{"formula": "isolated W atom adsorbed at the B-type ledge of Pt(111) (triangular microfacet geometry)", "xc": "PBEsol", "remark": "the adatom is metastable, as it's lower once it enters or rearranges the surface", "nearest-neighbor Pt distance at the step foot [angstrom]": 2.46, "Bader charge at the step's foot [e]": 1.15, "Hirshfeld local magnetic moment magnitude at the bottom of the step [μB]": 0.00}